Calculated properties

Within DD-PBE0 on HSE06 geometries, C on As's site next to a vacancy of As in zinc-blende GaAs [F-43m] (charge +1, spin 1/2, about Cs symmetry, nucleus: Ga with 4 As at 2.45 to 2.48 Å, 4.0 Å from the atom with the most spin, mean of 2 alike) (remark: this charge is never the stable one; the isotropic part lacks core polarization) is found to have an isotropic hyperfine parameter a(⁶⁹Ga) of 57.3 MHz and a ⁶⁹Ga anisotropic hyperfine parameter b (A∥ = a + 2b) of 3.46 MHz. The band of the antisymmetric S-H stretch of hydrogen-bonded SH2 bonded to Zn (one mode per cell) at the reacting site after the step S-H* + MoO2Cl2 → S-MoO2Cl* + HCl on zinc-blende ZnS(110) with 1 ML of H2S (one per surface Zn), one-third dissociated into SH and H (1.2 nm² surface cell) was studied in DFT (PBEsol) (remark: not checked against measurements; the product may have lower forms), where its out-of-plane IR intensity per cell equals 33 km/mol. aniline adsorbed on bare α-Al2O3(1-102) (coverage 0.82 per nm², intact) was studied in r2SCAN+rVV10, where its distortion energy of the surface on adsorption equals 0.28 eV, its distortion energy of the adsorbate, E_dist,ads equals 0.12 eV, its interaction energy (E_int) of the distorted fragments, adsorbate and surface equals -2.37 eV and its change in nonlocal dispersion energy on adsorption equals -0.48 eV. A Ga atom (bonded to 4 N at 1.93 to 1.95 Å; 3.0 Å from the defect's centre; 3.3 Å into the Al0.25Ga0.75N from the interface at the metal face (0001) of Al0.25Ga0.75N) at interstitial H (charge +1; 1.4 Å into the Al0.25Ga0.75N from the interface at the metal face (0001) of Al0.25Ga0.75N) in a stack of Si3N4/Al0.25Ga0.75N (polar faces) was studied in r2SCAN ΔSCF on HSE06 geometries (remark: atoms' shifts narrowly missed their lab check; one small model of the interface), where its ΔEB(Ga 2p) with respect to the mean EB inside the Al0.25Ga0.75N without the defect equals 0.24 eV.